Computed values

Crystal	Case	Theory	Remark	Gain of s electrons in the atom's sphere (relative to the same atom without the defect)
amorphous InGaO_x (In/Ga = 1/2)	Ga atom (with a share of the trapped electrons; neighbours O at 1.83, 1.92 and 1.98 Å; nearest metal Ga at 2.47 Å; 1.69 Å from the defect) at an O vacancy (charge 0; the missing O was bonded to 2 Ga; nearest metals Ga at 1.6 Å, Ga at 1.7 Å, Ga at 2.6 Å, In at 3.3 Å and In at 3.5 Å)	r2SCAN	a learned potential made the glass	0.09
amorphous InGaZnO4	In atom (with a share of the trapped electrons; neighbours O at 2.09, 2.15, 2.19 and 2.45 Å; nearest metal Zn at 2.65 Å; 1.82 Å from the defect) at an O vacancy holding one H (charge -1; as H on metal; the missing O was bonded to 2 In, 1 Ga and 1 Zn; nearest metals In at 1.8 Å, Zn at 1.9 Å, Ga at 2.3 Å, In at 2.6 Å and Zn at 3.0 Å)	r2SCAN	a learned potential made the glass; it may ionize in a larger cell; metals trap two of the electrons, and in HSE06 such forms are almost never as stable as charge +1	0.16
amorphous InGaZnO_x (In/Ga/Zn molar ratio 2/1/2)	In atom (with a share of the trapped electrons; neighbours O at 2.16, 2.27, 2.27 and 2.36 Å; nearest metal In at 3.04 Å; 1.6 Å from the defect) at an O vacancy with one H 2.3 Å away (charge -1; as H on metal; the missing O was bonded to 2 In and 1 Zn; the metals nearest to the vacant site are In at 1.6 Å, In at 1.8 Å, Zn at 2.3 Å, Zn at 2.8 Å and Zn at 3.3 Å)	r2SCAN	a learned potential made the glass; metals trap two of the electrons, and in HSE06 such forms are almost never as stable as charge +1	0.15
amorphous InGaO_x (In/Ga = 2/1)	In atom (with a share of the trapped electrons; neighbours O at 2.12, 2.14, 2.20, 2.24 and 2.36 Å; nearest metal Ga at 3.08 Å; 2.83 Å from the defect) at interstitial H (charge -1; as a hydroxyl; nearest metals In at 2.5 Å, Ga at 2.7 Å, In at 2.8 Å, In at 2.8 Å and Ga at 2.9 Å)	r2SCAN	a learned potential made the glass; it may ionize in a larger cell; metals trap two of the electrons, and in HSE06 such forms are almost never as stable as charge +1; includes a lasting rearrangement of the glass	0.05
amorphous Ga-Zn oxide (Ga:Zn = 1:5)	Ga atom (with a share of the trapped electrons; neighbours O at 1.83, 1.94 and 1.94 Å; nearest metal Ga at 2.41 Å; 3.44 Å from the defect) at interstitial H (charge -1; as a hydroxyl; nearest metals Ga at 2.3 Å, Zn at 2.6 Å, Zn at 2.7 Å, Ga at 2.7 Å and Ga at 3.4 Å)	r2SCAN	a learned potential made the glass; metals trap two of the electrons, and in HSE06 such forms are almost never as stable as charge +1	0.09
amorphous In2O3	In atom (with a share of the trapped electrons; neighbours O at 2.20, 2.22, 2.30, 2.41 and 2.42 Å; nearest metal In at 2.84 Å; 1.85 Å from the defect) at an O vacancy with one H 2.1 Å away (charge -1; as H on metal; the missing O was bonded to 3 In; the metals nearest to the vacant site are In at 1.6 Å, In at 1.8 Å, In at 2.1 Å, In at 3.6 Å and In at 3.8 Å)	r2SCAN	a learned potential made the glass; it may ionize in a larger cell; metals trap two of the electrons, and in HSE06 such forms are almost never as stable as charge +1	0.15
amorphous Ga-Zn oxide (Ga:Zn = 5:1)	Ga atom (with a share of the trapped electrons; neighbours O at 1.89, 1.95, 2.01 and 2.06 Å; nearest metal Ga at 2.48 Å; 1.63 Å from the defect) at an O vacancy with one H 2.9 Å away (charge -1; as H on metal; the missing O was bonded to 3 Ga; the metals nearest to the vacant site are Ga at 1.6 Å, Ga at 1.6 Å, Ga at 2.1 Å, Ga at 3.4 Å and Ga at 3.4 Å)	r2SCAN	a learned potential made the glass; metals trap two of the electrons	0.08
amorphous InGaZnO_x (In/Ga/Zn molar ratio 2/3/1)	Ga atom (with a share of the trapped electrons; neighbours O at 1.86, 1.88 and 1.89 Å; nearest metal Zn at 2.45 Å; 1.65 Å from the defect) at an O vacancy (charge 0; the missing O was bonded to 2 In, 1 Ga and 1 Zn; nearest metals Zn at 1.6 Å, Ga at 1.7 Å, In at 2.4 Å, In at 2.6 Å and In at 3.5 Å)	r2SCAN	a learned potential made the glass	0.10
amorphous InGaO_x (In/Ga = 1/1)	In atom (with a share of the trapped electrons; neighbours O at 2.15, 2.17, 2.18 and 2.23 Å; nearest metal In at 2.96 Å; 3.28 Å from the defect) at interstitial H (charge -1; as a hydroxyl; nearest metals Ga at 2.4 Å, In at 2.5 Å, In at 2.6 Å, Ga at 3.1 Å and In at 3.2 Å)	r2SCAN	a learned potential made the glass; metals trap two of the electrons, and in HSE06 such forms are almost never as stable as charge +1; includes a lasting rearrangement of the glass	0.09
amorphous InGaZnO_x (In/Ga/Zn molar ratio 5/1/3)	In atom (with a share of the trapped electrons; neighbours O at 2.12, 2.18, 2.30 and 2.52 Å; nearest metal Zn at 3.11 Å; 3.77 Å from the defect) at interstitial H (charge -1; as a hydroxyl; nearest metals Zn at 2.5 Å, Zn at 2.8 Å, In at 2.8 Å, In at 2.8 Å and Zn at 2.8 Å)	r2SCAN	a learned potential made the glass; it may ionize in a larger cell; metals trap two of the electrons, and in HSE06 such forms are almost never as stable as charge +1; includes a lasting rearrangement of the glass	0.20
amorphous InGaZnO_x (In/Ga/Zn molar ratio 1/3/6)	Zn atom (with a share of the trapped electrons; neighbours O at 1.99, 2.03 and 2.15 Å; nearest metal Zn at 2.41 Å; 2.61 Å from the defect) at interstitial H (charge -1; as a hydroxyl; nearest metals Zn at 2.6 Å, Zn at 2.6 Å, Zn at 2.6 Å, Ga at 2.6 Å and Zn at 2.8 Å)	r2SCAN	a learned potential made the glass; it may ionize in a larger cell; metals trap two of the electrons, and in HSE06 such forms are almost never as stable as charge +1; includes a lasting rearrangement of the glass	0.12
amorphous Ga-Zn oxide (Ga:Zn = 2:1)	Ga atom (with a share of the trapped electrons; neighbours O at 1.85, 1.94 and 1.99 Å; nearest metal Ga at 2.38 Å; 2.45 Å from the defect) at interstitial H (charge -1; as a hydroxyl; nearest metals Ga at 2.4 Å, Zn at 2.5 Å, Ga at 2.7 Å, Zn at 2.8 Å and Ga at 2.9 Å)	r2SCAN	a learned potential made the glass; metals trap two of the electrons; includes a lasting rearrangement of the glass	0.14